DFT results

According to evGW@r2SCAN, MgAg2GeS4 (I-42m, tetragonal) has a computed Eg^dir of 2.509 eV. According to DFT (PBEsol), LiNbO3-type zinc metastannate (under uniaxial strain of +3% in the [1-100] direction) has a computed Eg^dir of 1.131 eV. Experimentally, unstrained ZnSnO3 (R3c) has a band gap of 3.4 eV. At the M05 level, MgAl2Te4 (R-3m, rhombohedral) shows a computed Eg^dir of 2.398 eV. At the DFT (PBEsol) level, GeSi7 (R3m) (on the lattice of SnSi7) shows a computed Eg^dir of 1.095 eV.